AlN, V$_\text{N}$, charge +2, spin 1/2, about C3v symmetry, nucleus: Al with 4 N at 1.87 to 1.92 Å, 2.97 Å from the atom with the most spin, mean of 6 alike
functional: r2SCAN on HSE06 geometries
remark: the sign means little, as η is near 1
e²qQ/h of ²⁷Al: 3.10 MHz